compound & symmetry & case & method & remark & result \\
\hline
wurtzite Al0.75Sc0.25N alloyed with Y at 16.7% of the cation sites & - & (0001) film at +3% biaxial strain, one quasi-random Al28Sc12Y8N48 cell & DFT-LDA & not checked against measurements & longitudinal sound speed along c at open circuit 7.64 km/s \\
initially bare Au(100), after adsorbing 0.7 Br per nm² & - & 1.34 nm² cell & RPBE//r²SCAN+rVV10 & r2SCAN+rVV10 missed its lab check on level shifts & work function 5.02 eV; change in work function from the unmodified surface 0.17 eV \\
the gas-phase reaction Ru(cyclo[CHCHCHCHN])(EtCp) + Si(NH2)4 → Ru(EtCp)(NH2) + Si(NH2)3(cyclo[NCHCHCHCH]) & - & second reactant: a molecular model of an amino group; surface modeled: silicon nitride & r²SCAN-D4//ωB97X-D3(BJ) & not checked against measurements & transition-state enthalpy at 298 K (relative to the separated reactants, singlet path, step 1 of 2) 76.6 kJ/mol \\
isolated system of one neutral lithium atom and one neutral cobalt atom & - & lowest electronic state found, classical scattering by the repulsive part of the potential, by centre-of-mass energy & scalar-relativistic ωB97M-V & not checked against measurements & momentum-transfer cross section (at 100 eV) 1.43 Å²; momentum-transfer cross section (at 300 eV) 0.725 Å²; momentum-transfer cross section (at 1000 eV) 0.298 Å²; momentum-transfer cross section (at 3000 eV) 0.115 Å² \\
amorphous In-Ga-Zn oxide (In:Ga:Zn = 2:1:1) & - & In atom (bonded to 6 O at 2.09 to 2.41 Å), defect-free, quenched sample 3 & LAK on r²SCAN geometries & such values missed their lab check, which had only other elements; a learned potential made the glass; the sign means little, as η is near 1 & quadrupole coupling C_Q of ¹¹⁵In -185 MHz \\
gas-phase reaction TaCl4(Me-amd) → TaCl4 + Me-amd & - & Me-amd: N,N'-dimethylacetamidinato & ωB97M(2)//PBE0-D3(BJ) & not checked against measurements & bond dissociation enthalpy at 298 K 400.2 kJ/mol \\
methyl-functionalized amorphous SiO2 (model of SiOCH) with 2.8 Si-CH3/nm² and 1.4 OH/nm² & - & reaction iPrOH → OiPr* + H* (by O-H scission, opening one of the surface's Si-O bonds; iPrOH = isopropanol), 1.45 nm² cell & r²SCAN+rVV10 & one patch of a glass that a learned potential made; the slab may have a lower form & Bader charge of the reacting Si atom at the transition state 3.35 e; Bader charge of the reacting H atom at the transition state 0.65 e \\
fragmentation of an isolated Co(SiCl3)(CO)2 molecule into Co(SiCl3)(CO)⁻ and CO upon electron attachment & - & - & PBE0-D3(BJ)//ωB97X-D3(BJ) & not checked against measurements; a ground state's spin is unsure & thermochemical threshold energy at 0 K -1.09 eV \\
vacuum-separated ZrO2 (111) slab containing 5 cation layers and constructed from the monoclinic structure (space group P21/c) & - & with 6 H2O taken up on each face per 49 Å² cell & r²SCAN+rVV10 & not checked against measurements; some molecules are loosely bound and turn easily; sensitive to the arrangement of H; the k-mesh can miss a band edge & electron affinity (from the bulk band edge, mean of both faces) 2.04 eV \\
gaseous BMe2(CH2tBu) & - & name: dimethyl(neopentyl)borane & ωB97M-V//ωB97X-D3(BJ) & - & C 2p share of the orbital emptied by vertical ionization 70 %; H 1s share of the orbital emptied by vertical ionization 14 %; B 2p share of the orbital emptied by vertical ionization 13 %; root-mean-square radius of the orbital emptied by vertical ionization 2.2 Å \\
Lu/Nb co-substituted Pca2₁ ZrO2 (Lu on 3.12% of cation sites, Nb on 3.12% of cation sites) & - & stress-free, one quasi-random Zr30LuNbO64 cell & HSE06 hybrid DFT & not checked against measurements & Hill bulk modulus 202 GPa; Hill shear modulus 107 GPa \\
BI3 on the (111) surface of molybdenum & - & - & r²SCAN+rVV10//rev-vdW-DF2 & the same calculation in rev-vdW-DF2 missed its lab check on binding energies & harmonic free energy of adsorption at 10 Pa (200 °C) -1.72 eV; harmonic free energy of adsorption at 10 Pa (300 °C) -1.49 eV; harmonic free energy of adsorption at 10 Pa (400 °C) -1.26 eV \\
Cu & Fm-3m, cubic & Mg_Cu-H_i pair, 108-site supercell, 4.01 Å apart, sharing 1 host neighbour, H beside 6 Cu & PBEsol on rescaled r²SCAN geometries & not checked against measurements & binding energy (positive if they attract) 0.001 eV \\
monoclinic HfO2 & P2_1/c, monoclinic & fluorine on the oxygen site (FO), charge -1, on the O site with 3 Hf at 2.04 to 2.14 Å, atom: Hf with 6 O at 2.07 to 2.28 Å and 1 F at 2.24 Å, 2.2 Å from the defect & r²SCAN ΔSCF & such values missed their lab check, which had only other elements; the frozen core may make Hf's shifts 10 to 20% too large & initial-state part of the Hf 4f shift (relative to the perfect crystal) -0.78 eV \\
scission of chemisorbed CH2C(C)CH into adsorbed CH2CC and adsorbed CH on CsCl-type RuSi(110) with Ru/Si termination & - & - & harmonic transition-state theory on RPBE//rev-vdW-DF2 & - & log10 of the forward rate constant in s⁻¹ (200 °C) 6.5; log10 of the forward rate constant in s⁻¹ (300 °C) 7.8; log10 of the forward rate constant in s⁻¹ (400 °C) 8.8; log10 of the backward rate constant in s⁻¹ (300 °C, per site at unit coverages) 6.4 \\
a-InGaZnO4 (6.9 OH/nm²) & - & reaction [C6H6N]* + HfCl4 → Cl* + [C6H6N]HfCl3 at a full inhibitor layer of aniline (bound by aniline + OH* → C6H6N* + H2O; 4.3 per nm²), 1.16 nm² cell, gas at 10 Pa & transition-state theory on HSE06-D3(BJ)//r²SCAN+rVV10 & not checked against measurements; one patch of a glass that a learned potential made; the slab has a lower form; with estimated vibrations & Arrhenius activation energy of the reaction from the adsorbed state (250 °C) 1.28 eV; log10 of the rate constant of the reaction from the adsorbed state in s⁻¹ (250 °C) -0.8; log10 of the reverse rate constant in s⁻¹ (250 °C) 10.1; log10 of the reaction probability per collision (250 °C) -11.9 \\